Simulation summary

## cadmium telluride (No. 194)
PBEsol results
density: 7.272 g/cm³
mean distance to the nearest neighbour: 3.015 Å
lattice constant a: 4.239 Å
lattice constant c: 7.044 Å
shortest distance from Cd to another atom: 3.015 Å
lab value: CdTe (cubic, F-43m): density = 5.87 g/cm³ (300 K)

## Cu2TaHf (No. 187)
r²SCAN results
density: 12.61 g/cm³
mean distance to the nearest neighbour: 2.788 Å
lattice constant a: 2.832 Å
lattice constant c: 9.222 Å
mean distance from the Hf site to its 12 nearest neighbours: 2.857 Å

## cubic Laves phase Pd2Sr
PBEsol results
density: 8.483 g/cm³
mean distance to the nearest neighbour: 2.908 Å
lattice constant a: 7.778 Å
mean distance from the Pd site to its 6 nearest neighbours: 2.750 Å
lab value: density = 8.474 g/cm³ (Cu2Mg type (C15)), a = 7.826 Å (C15 Cu2Mg type)

## GaSc2N3 (No. 164)
PBEsol results
density: 5.289 g/cm³
mean distance to the nearest neighbour: 2.183 Å
lattice constant a: 3.124 Å
lattice constant c: 7.492 Å
mean distance from the Ga site to its 6 nearest neighbours: 2.156 Å

## ScInAlN3 (P3m1)
PBEsol results
density: 5.932 g/cm³
mean distance to the nearest neighbour: 2.169 Å
lattice constant a: 3.119 Å
lattice constant c: 7.600 Å
mean distance from the Al site to its 6 nearest neighbours: 2.118 Å

## C54 niobium disilicide (No. 70)
PBEsol results
density: 5.719 g/cm³
mean distance to the nearest neighbour: 2.545 Å
lattice constant a: 4.774 Å
lattice constant b: 8.384 Å
lattice constant c: 8.653 Å
mean distance from the Nb site to its 10 nearest neighbours: 2.705 Å
lab value: NbSi2 (C40, P6222): density = 5.66 g/cm³

## Bi2Cu3 (No. 164)
PBEsol results
density: 10.27 g/cm³
mean distance to the nearest neighbour: 2.639 Å
lattice constant a: 3.729 Å
lattice constant c: 8.170 Å
mean distance from the Cu site to its first shell of neighbours: 2.685 Å

## NbTi2C2N (No. 107)
PBEsol results
density: 6.196 g/cm³
mean distance to the nearest neighbour: 2.115 Å
lattice constant a: 3.062 Å
lattice constant c: 12.96 Å
mean distance from the Nb site to its 6 nearest neighbours: 2.174 Å